CH₃CCCCH₂ + O → CH₃CCCCH + OH reaction with all species adsorbed on Mo(110) by RPBE//rev-vdW-DF2 -> reaction barrier referenced to the separately adsorbed reactants 1.40 eV
reaction Sc(N(CH3)2)* + H* → Sc* + HN(CH3)2* on Al/Sc-terminated Al3Sc(111) by r²SCAN+rVV10//rev-vdW-DF2 (remark: the same calculation in rev-vdW-DF2 missed its lab check; the saddle is only one stage's, and another may be higher; DFT didn't follow the whole path) -> reaction barrier referenced to the separately adsorbed reactants 1.31 eV
step in which adsorbed AlH(CH₃)₂Cl and adsorbed Ti(CH₃)Cl₂ react to give adsorbed Al(CH₃)₂Cl and adsorbed TiH(CH₃)Cl₂ on Al-terminated Al₃Ti(110) by rev-vdW-DF2 (remark: this method missed its lab check; the program warned about an electronic state; only an estimate, as no saddle converged) -> reaction barrier referenced to the separately adsorbed reactants 0.96 eV
adsorbate reaction H₂* + I* ⟶ HI* + H* on the (111) surface of copper by rev-vdW-DF2 (remark: this method missed its lab check; probably too high; only an estimate, as no saddle converged) -> reaction barrier referenced to the separately adsorbed reactants 1.24 eV
surface reaction Al(CH₃CH(CH₂)CH₃)3(ads) + TiI₄(ads) → Al(CH₃CH(CH₂)CH₃)3I(ads) + TiI₃(ads) on Al-terminated γ-TiAl(110) by optB88-vdW//rev-vdW-DF2 (remark: the same calculation in rev-vdW-DF2 missed its lab check; an adsorbed state has a lower form, perhaps behind a barrier; the program warned about an electronic state; close to its periodic image, so may depend on the cell's size; a lower minimum lies just before the saddle; only an estimate, as no saddle converged; the top lies below the separated reactants or products) -> reaction barrier referenced to the separately adsorbed reactants -0.79 eV
elementary step hfac* + N₂H₄* → H(hfac)* + NH₂NH* over Ru(0001), Hhfac: hexafluoroacetylacetone (enol), hfac: hexafluoroacetylacetonate by rev-vdW-DF2 (remark: this method missed its lab check; a lower minimum lies just before the saddle) -> reaction barrier referenced to the separately adsorbed reactants 0.32 eV
reaction Ti(N(CH3)2)* + H* → Ti* + HN(CH3)2* on Si/Ti-terminated C54-TiSi2(131) (axes a < b < c) by RPBE//rev-vdW-DF2 -> reaction barrier referenced to the separately adsorbed reactants 1.28 eV
the reaction Ni(EtCp)* + H* → Ni* + EtCpH* on Al/Ni-terminated NiAl(110), EtCpH: 1-ethylcyclopentadiene by r²SCAN+rVV10//rev-vdW-DF2 (remark: the same calculation in rev-vdW-DF2 missed its lab check; only an estimate, as no saddle converged) -> reaction barrier referenced to the separately adsorbed reactants 2.35 eV
reaction Rh(acac)(cod)* + O* → Rh(acac)* + cyclo[CH(O)CH2CH2CHCHCH2CH2CH]* on Rh(211), acac: acetylacetonate, cod: 1,5-cyclooctadiene by RPBE//rev-vdW-DF2 (remark: the saddle is only one stage's, and another may be higher; a much lower path may exist; DFT didn't follow the whole path) -> reaction barrier referenced to the separately adsorbed reactants 3.57 eV
the reaction Ti(N(CH3)2)2* + H* → Ti(N(CH3)2)* + HN(CH3)2* on Si-terminated TiSi(210) (axes b < c < a) by optB88-vdW//rev-vdW-DF2 (remark: the same calculation in rev-vdW-DF2 missed its lab check; a lower minimum lies just before the saddle; only an estimate, as no saddle converged) -> reaction barrier referenced to the separately adsorbed reactants 1.31 eV
surface step SiH₄* + Br* ⟶ SiH₃* + HBr* on tetragonal WSi₂(112) terminated by Si by RPBE//rev-vdW-DF2 -> reaction barrier referenced to the separately adsorbed reactants 1.54 eV
the reaction MoI2* + H* → MoI* + HI* on Si-terminated hexagonal MoSi2(10-11) by optB88-vdW//rev-vdW-DF2 (remark: the same calculation in rev-vdW-DF2 missed its lab check; the saddle is only one stage's, and another may be higher; DFT didn't follow the whole path) -> reaction barrier referenced to the separately adsorbed reactants 1.48 eV
Ta(NH₂)F₅_ad + H_ad → Ta(NH₂)F₄_ad + HF_ad on TaN(101̄1) (ε phase, N-terminated) by optB88-vdW//rev-vdW-DF2 (remark: the same calculation in rev-vdW-DF2 missed its lab check; a bond is so stretched that an adsorbate may be little more than its pieces; freeing the products takes more than this barrier; the barrier may be far too high, as the path may not begin at the reactant's lowest pose; the path may not begin at the reactant's pose; only an estimate, as no saddle converged; a reactant or product has no intact minimum) -> reaction barrier referenced to the separately adsorbed reactants 1.53 eV
acac(ads) + HCOOH(ads) → Hacac(ads) + HCOO(ads) on Ir(111), Hacac: acetylacetone (enol), acac: acetylacetonate by r²SCAN+rVV10//rev-vdW-DF2 (remark: the same calculation in rev-vdW-DF2 missed its lab check) -> reaction barrier referenced to the separately adsorbed reactants 0.07 eV
surface step NbF₅* + H* ⟶ NbF₄* + HF* on NbSi₂(101̄2) terminated by Si by r²SCAN+rVV10//rev-vdW-DF2 (remark: the same calculation in rev-vdW-DF2 missed its lab check; the saddle is only one stage's, and another may be higher; the barrier may be too low, as DFT didn't follow the whole path; DFT didn't follow the whole path) -> reaction barrier referenced to the separately adsorbed reactants 1.98 eV
step in which adsorbed MoO₂Cl₂ and adsorbed SiH₃ react to give adsorbed MoO₂Cl and adsorbed SiH₃Cl on Si-terminated Mo₅Si₃(110) by rev-vdW-DF2 (remark: this method missed its lab check) -> reaction barrier referenced to the separately adsorbed reactants 1.28 eV
surface reaction Mo(NH)F₂(ads) + H(ads) → Mo(NH)F(ads) + HF(ads) on Mo/N-terminated β-Mo₂N(001) by RPBE//rev-vdW-DF2 -> reaction barrier referenced to the separately adsorbed reactants 1.62 eV
reaction Ti(N(CH3)2)3(Cp)* + H* → Ti(N(CH3)2)3* + CpH* on N/Ti-terminated TiN(100) by RPBE//rev-vdW-DF2 (remark: the path may rise further; a lower path, on which other bonds change too, may exist; only an estimate, as no saddle converged) -> reaction barrier referenced to the separately adsorbed reactants 1.82 eV
CHCHCHCHCH + O → CHCHCHCHC + OH reaction with all species adsorbed on Co(0001) by r²SCAN+rVV10//rev-vdW-DF2 (remark: the same calculation in rev-vdW-DF2 missed its lab check) -> reaction barrier referenced to the separately adsorbed reactants 1.22 eV
the reaction SiBr* + H* → HBr* + Si* on Si-terminated TaSi2(10-12) by optB88-vdW//rev-vdW-DF2 (remark: the same calculation in rev-vdW-DF2 missed its lab check; the surface itself rearranges; an earlier saddle may be higher) -> reaction barrier referenced to the separately adsorbed reactants 1.74 eV